DFT results

crystal; symmetry; theory; result
Cs₂KV₃F₁₂; P1̄; r2SCAN+U; "V–F nearest-neighbor distance 1.87 Å; K–F nearest-neighbor distance 2.65 Å; Cs–F nearest-neighbor distance 2.90 Å"
Li₄AgCrCl₈; Cmmm; r2SCAN+U; "opposite-spin valence band edge below the VBM 0.00 eV; E_CBM(opposite spin) − E_CBM 1.28 eV"
Sc₄Ru₃Cu; P4/mmm; r²SCAN; "mean Bader effective charge Q_B of Sc 1.48 e; mean Bader effective charge Q_B of Ru -1.64 e; mean Bader effective charge Q_B of Cu -1.00 e"
LaRh6In5; Cmmm; r²SCAN; "number of electrons in occupied 5d states per La atom 2.3; mean energy of the filled lanthanum 5d states measured from the Fermi level -3.18 eV; number of electrons in occupied 4f states per La atom 0.3; mean energy of the filled lanthanum 4f states measured from the Fermi level -2.28 eV; number of electrons in occupied 4d states per Rh atom 8.5; mean energy of the filled rhodium 4d states measured from the Fermi level -2.39 eV"
Nb2RhZn; Pmmm; r²SCAN; "reflectance at 450 nm 53 %; reflectance at 550 nm 58 %; reflectance at 633 nm 62 %; reflectance at 650 nm 62 %"
Co₂C (dicobalt carbide); Pnnm; r²SCAN; "volume scaling exponent of the magnetic moment 3.28; bulk modulus under hydrostatic loading 244 GPa"
Tc₂N; P6₃/mmc; r²SCAN; "mean Bader atomic volume of technetium 12.5 Å3; mean Bader atomic volume of nitrogen 8.4 Å3"
In₂TiCl₅; Cm; r2SCAN+U+rVV10; VBM-referenced center of mass of the occupied Cl 3p partial DOS -3.40 eV